With r2SCAN+SOC, we obtain for a substitutional Au impurity at the Pt site (Au_Pt) in L11 PtCu (1 in 16) a DOS near EF (about ±0.4 eV) of 0.455 states/eV per atom.